First-principles data

Formula, System, Functional, Remark, Result
clean Cu(111) surface, "reaction [CHO2]* + Ru(tmm)(CO)3 → [CHO2]Ru(tmm)(CO)2* + CO (Ru(tmm)(CO)3 = tricarbonyl(trimethylenemethane)ruthenium) at a full inhibitor layer of HCOOH (bound by HCOOH → CHO2* + ½ H2; 6.7 per nm²), less one molecule per cell,, lateral cell area: 1.48 nm²", rev-vdW-DF2//r²SCAN+rVV10, not checked against measurements, "E_TS relative to the separated reactants 1.04 eV; reaction barrier from the adsorbed state 1.68 eV; reaction energy before product desorption, relative to the separated reactants 0.15 eV; reaction energy including product desorption, relative to the separated reactants 0.98 eV"
clean W(110) surface, "reaction Hf(NMe2)4 → Hf(NMe2)3* + NMe2* (Hf(NMe2)4 = tetrakis(dimethylamido)hafnium) at a full inhibitor layer of diethyl disulfide (bound by Et2S2 → 2 C2H5S*; 2.7 per nm²), less one molecule per cell,, lateral cell area: 1.48 nm²", rev-vdW-DF2//r²SCAN+rVV10, "not checked against measurements; an unconfirmed saddle; the inhibitors move aside, over an unknown barrier; the reference layer relaxed to a lower form", "E_TS relative to the separated reactants -0.09 eV; reaction barrier from the adsorbed state 0.70 eV; shift of the transition-state energy by the inhibitor, inhibited less uninhibited surface, each at its best site 2.92 eV"